Simulation summary

TaMo3Se7Te (space group P3m1, #156) by HSE06+D3(BJ) → lowest optical phonon at the zone centre (negative if imaginary) 22.11 cm⁻¹